Simulation summary

We ran DFT (r2SCAN) on MnCuAgTe$_{2}$ (Cc, no. 9) and found that its volume is 27 Å³/atom. When LuLiO$_{2}$ (I4$_{1}$/amd, no. 141) is calculated with DFT-PBE, the volume is 12 Å³/atom. We ran r2SCAN+U on Mn$_{5}$As$_{2}$F$_{30}$ (P$\bar{1}$, no. 2) and found that its volume is 12 Å³/atom. We ran r2SCAN+rVV10 on TcCsBr$_{3}$ (P6$_{3}$/mmc, no. 194) and found that its volume is 29 Å³/atom.